First-principles data

Task: estimate the HSE06 hybrid DFT result for a substitutional B impurity at the Ga site complexed with a Be interstitial (B_Ga–Be_i) in wurtzite gallium mononitride (ground-state configuration in each charge state) (remark: not checked against measurements).
Answer: lowest principal value of the force dipole tensor at defect charge q = 0 (positive when it dilates the crystal) -6.2 eV, intermediate principal elastic dipole component, charge 0 (sign convention: positive = expansive) -6.0 eV and maximum eigenvalue of the elastic dipole tensor Pij for q = 0 (positive = expansive) 24.6 eV

Q: What does HSEsol give for F on O's site next to Sc on Hf's site in HfZrO4 in Pc (an ordered alloy, in its lowest form at each charge) (remark: the supercell may bias an open shell's anisotropy; not checked against measurements)?
A: The minimum principal component of the elastic dipole tensor, charge state -1, Fermi level at the valence band maximum (positive for expansion) is -0.4 eV, the elastic dipole P_mid (intermediate eigenvalue, positive for outward expansion of the crystal), charge -1, EF = VBM is 6.9 eV and the maximum eigenvalue of the elastic dipole tensor Pij for q = -1 and EF = E_VBM (positive = expansive) is 7.3 eV.

Task: estimate the HSE06 hybrid DFT result for a substitutional Mg impurity at the Al site complexed with a substitutional N impurity at the O site (Mg_Al–N_O) in corundum (aluminum(III) oxide) (ground-state configuration in each charge state) (remark: the supercell may bias an open shell's anisotropy; not checked against measurements).
Answer: minimum principal component of the elastic dipole tensor, charge state +1, Fermi level at the valence band maximum (positive for expansion) 5.7 eV, elastic dipole P_mid (intermediate eigenvalue, positive for outward expansion of the crystal), charge +1, EF = VBM 13.9 eV and maximum eigenvalue of the elastic dipole tensor Pij for q = +1 and EF = E_VBM (positive = expansive) 21.7 eV

Task: estimate the HSE06 hybrid DFT result for a substitutional Cr impurity at the Zn site (Cr_Zn) in zinc-blende ZnS in F-43m (ground-state configuration in each charge state) (remark: not checked against measurements).
Answer: minimum principal component of the elastic dipole tensor, charge state +1, Fermi level at the valence band maximum (positive for expansion) 0.1 eV, elastic dipole P_mid (intermediate eigenvalue, positive for outward expansion of the crystal), charge +1, EF = VBM 0.4 eV and maximum eigenvalue of the elastic dipole tensor Pij for q = +1 and EF = E_VBM (positive = expansive) 4.5 eV

Q: What does r2SCAN meta-GGA give for a substitutional N impurity at the O site complexed with a substitutional Sr impurity at the Hf site (N_O–Sr_Hf) in ferroelectric orthorhombic hafnium(IV) oxide (ground-state configuration in each charge state) (remark: not checked against measurements)?
A: The minimum principal component of the elastic dipole tensor, charge state -1, Fermi level at the valence band maximum (positive for expansion) is 13.0 eV, the elastic dipole P_mid (intermediate eigenvalue, positive for outward expansion of the crystal), charge -1, EF = VBM is 20.7 eV and the maximum eigenvalue of the elastic dipole tensor Pij for q = -1 and EF = E_VBM (positive = expansive) is 23.9 eV.

Q: What does DD-r2SCAN give for a substitutional Y impurity at the Al site complexed with a substitutional Zr impurity at the Al site (Y_Al–Zr_Al) in wurtzite aluminium nitride in P63mc (ground-state configuration in each charge state) (remark: not checked against measurements)?
A: The lowest principal value of the force dipole tensor at defect charge q = 0 (positive when it dilates the crystal) is 18.9 eV, the intermediate principal elastic dipole component, charge 0 (sign convention: positive = expansive) is 35.5 eV and the maximum eigenvalue of the elastic dipole tensor Pij for q = 0 (positive = expansive) is 38.2 eV.

Q: What does DD-r2SCAN give for a substitutional N impurity at the O site complexed with a substitutional Zn impurity at the Ga site (N_O–Zn_Ga) in β-gallium sesquioxide in C2/m (ground-state configuration in each charge state) (remark: not checked against measurements)?
A: The lowest principal value of the force dipole tensor at defect charge q = 0 (positive when it dilates the crystal) is -3.2 eV, the intermediate principal elastic dipole component, charge 0 (sign convention: positive = expansive) is 7.7 eV and the maximum eigenvalue of the elastic dipole tensor Pij for q = 0 (positive = expansive) is 13.2 eV.

Q: What does r2SCAN meta-GGA give for substitutional Mg complexed with substitutional O (Mg_C–O_C) in diamond (carbon) (ground-state configuration in each charge state) (remark: the spin is unsure)?
A: The lowest principal value of the force dipole tensor at defect charge q = 0 (positive when it dilates the crystal) is 24.5 eV, the intermediate principal elastic dipole component, charge 0 (sign convention: positive = expansive) is 33.3 eV and the maximum eigenvalue of the elastic dipole tensor Pij for q = 0 (positive = expansive) is 45.5 eV.